We ran r²SCAN on an O atom (bonded to 1 In and 3 Zn at 1.95 to 2.15 Å) in amorphous indium-zinc oxide (1:2 In:Zn) (pristine structure from quench run 7) (remark: such values missed their lab check; a learned potential made the glass; the sign means little, as η is near 1) and found that its oxygen-17 quadrupolar coupling C_Q is 1.90 MHz and its asymmetry ηQ of the quadrupole coupling tensor is 0.91.
When an O atom (bonded to 3 Al at 1.80 to 1.90 Å; 2.9 Å from the defect's centre; 4.5 Å into the amorphous Al2O3 from the interface) at an O vacancy (charge 0; 1.9 Å into the amorphous Al2O3 from the interface) in a stack of amorphous-Al2O3/β-Ga2O3(-201) stack is calculated with PBEsol ΔSCF on HSE06 geometries (remark: atoms' shifts narrowly missed their lab check; one small model of the interface; the glass has partly ordered), the O 1s core-level shift relative to the same atom in the defect-free structure is -0.22 eV, the O 1s core-level shift in the initial-state approximation, with respect to the same atom in the absence of the defect is 0.07 eV and the final-state (screening) contribution to the O 1s binding energy shift relative to the same atom in the defect-free structure is -0.29 eV.
When Fe_Si in β-silicon carbide (3C polytype, charge 0, spin 2, about C3v symmetry, nucleus: C with 3 Si at 1.88 to 1.90 Å and 1 Fe at 1.99 Å, 1.99 Å from the atom with the most spin) is calculated with DD-PBE0 on HSE06 geometries (remark: may be spin-contaminated), the ¹³C isotropic hyperfine parameter a_iso is -7.87 MHz, the axial component b of the carbon-13 hyperfine tensor (A∥ = a + 2b) is -3.71 MHz and the spin density integrated over the atom's Voronoi cell is -0.132 electrons.
We ran PBEsol on HSE06 geometries on the C_O-Ga_In associate in bixbyite indium oxide in Ia-3, #206 (charge +3, spin 1/2, on the In site with 6 O at a mean 2.19 Å, about C1 symmetry, nucleus: In with 5 O at 2.09 to 2.20 Å, with the most spin) (remark: probably depends on the cell's size) and found that its indium-115 quadrupole coupling constant eQV_zz/h is 197 MHz and its spin density integrated over the atom's Voronoi cell is 0.045 electrons.
When Ti on Zr's site in rock-salt ZrN in Fm-3m is calculated with RPBE (remark: not checked against measurements), the principal value of the isotropic elastic dipole tensor, P (positive = expansive) is -6.4 eV.
When TS1 for aqueous HO2⁻ oxidation of the Si-Si bond in the silicon cluster SiH(SiH3)2-SiH3 (6 further explicit waters, etchant at 1 mol/L, multistep oxidation; at this point: Si-O forms) is calculated with B3LYP-D4/C-PCM, the Si–Si(leaving group) distance is 2.340 Å and the imaginary frequency (absolute value) is 34 1/cm.
We ran r²SCAN on an In atom (bonded to 6 O; 3.03 Å from the defect) at an O vacancy with one H 2.7 Å away (charge -1; as H on metal; the missing O was bonded to 1 In, 1 Ga and 1 Zn; the metals nearest to the vacant site are Ga at 1.6 Å, Zn at 1.7 Å, In at 2.3 Å, Zn at 3.2 Å and Zn at 3.7 Å) in a-InGaZnO (In:Ga:Zn = 5:1:6) (remark: not checked against measurements; a learned potential made the glass; it may ionize in a larger cell; metals trap two of the electrons, and in HSE06 such forms are almost never as stable as charge +1; without the cell's charged background, about 0.2 eV higher per unit of positive charge; with the core hole its sign may differ) and found that its initial-state In 1s core-level binding energy shift relative to the In average in the defect-free film is -0.25 eV and its initial-state ΔBE(In 1s) vs. the same atom without the defect is 0.04 eV.
We ran r²SCAN on an O vacancy near the interface of amorphous La2O3 on amorphous HfO2 (0.5 Å into the amorphous La2O3 from interface 1, total charge 0, reaction: the O vacancy + H2 → 2 H on its cations) (remark: one path at one site in one model; the start was held apart, and is no minimum; the H2 is bound to the site; not checked against measurements) and found that its EIS − E(site⁰) − E(H2, gas) is 0.27 eV.
We ran HSE on Ir on In's site in zinc-blende InP in F-43m (in its lowest form at each charge) (remark: the spin is unsure) and found that its change in charged-state formation energy at EF = VBM, q = -1, hydrostatic ΔV/V = -1.5% is -100 meV, its change in charged-state formation energy at EF = VBM, q = -1, hydrostatic ΔV/V = +1.5% is 96 meV, its change in defect formation energy at -2% biaxial strain in the (001) plane, most favorable orientation, charge state -1, Fermi level at the VBM is -201 meV, its change in defect formation energy at +2% biaxial strain in the (001) plane, most favorable orientation, charge state -1, Fermi level at the VBM is -9 meV, its change in defect formation energy at -1% strain under uniaxial stress along [110] for charge state -1, most favorable orientation, Fermi level at the VBM is -82 meV and its change in defect formation energy at +1% strain under uniaxial stress along [110] for charge state -1, most favorable orientation, Fermi level at the VBM is -3 meV.
We ran PBEsol ΔSCF on r²SCAN+rVV10 geometries on a C atom (in C14H17Ru; bonded to H, 2 C and Ru, and to Ir of the surface) of the adsorbed product of the step Ru(EtCp)2 → C14H17Ru* + H* (Ru(EtCp)2 dissociates at a C-H bond of an ethyl's CH3) on clean (111) surface of iridium (surface coverage 0.98 nm⁻²) (remark: not checked against measurements; the product may have lower forms) and found that its core-level C 1s binding-energy shift (relative to C bonded to H, 2 C and Ru in gaseous Ru(EtCp)2, the lower in binding energy of 2 such, after adding the adsorbate-free surface's work function) is 0.37 eV.
We ran HISS on an N vacancy near the interface of pseudomorphic Al0.5Ga0.5N on GaN(0001) (1.0 Å into the Al0.5Ga0.5N from interface 1, the Ga face, (0001), of GaN against Al0.5Ga0.5N, total charge +2, reaction: H in the N vacancy → the vacancy + H on a nearby anion) (remark: one path at one site in one model; not checked against measurements) and found that its Ea (forward) is 2.63 eV.
When the reaction Cl(g) → Cl(surface) on Cl-adsorbed Au(111) (θ = 4.6 Cl/nm², initially adsorbate-free surface) (0.87 nm² supercell) is calculated with RPBE//r²SCAN+rVV10 (remark: r2SCAN+rVV10 missed its lab check), the mean ΔE_rxn from zero up to this coverage is -1.81 eV.
We ran r²SCAN+rVV10 on a surface In atom (bonded to 3 As, and to N of the adsorbate; level with the adsorbate-free surface's top heavy atom) beside the adsorbed product of the step SiH3(NiPr2) → SiH3* + NiPr2* on pristine InAs (110) facet (surface coverage 0.64 nm⁻²) (remark: the product may have lower forms) and found that its minimum In–As bond length is 2.61 Å, its longest In–As bond is 2.81 Å and its length of the In-N bond to the adsorbed species is 2.07 Å.
When the aqueous cleavage of the Si-P bond of Si(OH)3-PH2 (a cluster model of phosphorus-doped silicon) by HF (3 further explicit waters, etchant at 1 mol/L, associative path) is calculated with r²SCAN-D4/SMD//B3LYP-D4 (remark: this method missed its lab check), the overall free-energy barrier ΔG‡ (25 °C, largest climb from the reactants or any earlier minimum) is 54.9 kJ/mol and the lg(k/s⁻¹) per bond from Eyring theory at 25 °C and c(etchant) = 1 mol/L is 3.2.
We ran LAK on r²SCAN geometries on an O atom (of a hydroxyl; neighbours Ga at 1.84 Å (which has 4 O), Zn at 2.02 Å (5 O); H at 0.983 Å; 0.98 Å from the defect) at interstitial H (charge +1; as a hydroxyl; nearest metals Ga at 2.4 Å, Zn at 2.5 Å, In at 2.9 Å, Zn at 3.0 Å and Ga at 3.3 Å) in amorphous InGaZnO4 (cooled at 3 K/ps) (remark: such values missed their lab check; a learned potential made the glass) and found that its oxygen-17 quadrupolar coupling C_Q is 7.14 MHz and its asymmetry ηQ of the quadrupole coupling tensor is 0.67.
When the decomposition of surface-bound CH3CH(CH3)OH to surface-bound CH3CH(CH3)O and H on Rh(111) with 9.9 coadsorbed F atoms per nm² (supercell area of 1.01 nm²) is calculated with r²SCAN+rVV10//rev-vdW-DF2 (remark: the same calculation in rev-vdW-DF2 missed its lab check on clean surfaces' barriers; any barrier to entering the layer is left out; the slab's lower magnetic state isn't used), the ETS − E(gas-phase reactant) is 0.02 eV.